Simulation summary

- orthorhombic MnCoPtNi (space group Pmm2): GGA-PBEsol calculated band gap Eg 0.00 eV
- TlAs, (110) film, about 9 Å thick, with Bi for the outermost As: PBE+D3(BJ) calculated band gap Eg 0.00 eV
- Cu2O (space group Pn-3m): GGA-PBEsol calculated band gap Eg 0.59 eV [measured: band gap = 2.2 eV (direct)]
- SnSi3Ge4 (space group P-43m): HSE calculated band gap Eg 0.74 eV
- rhombohedral Nb2VMoO6 (space group R3): GGA-PBE calculated band gap Eg 0.00 eV
- rhombohedral cadmium silicon arsenide (space group R3m): GGA-PBEsol calculated band gap Eg 0.00 eV [measured: CdSiAs2 (chalcopyrite, I-42d): band gap = 1.52 eV (300 K, direct, undoped)]
- tetragonal GaAlN2 (space group P4/mmm), (110) surface, 8.3 Å thick: HSE06@PBE calculated band gap Eg 2.07 eV
- InGaNAs (space group P3m1), (11-20) surface, 3.7 Å film: optB86b-vdW calculated band gap Eg 1.71 eV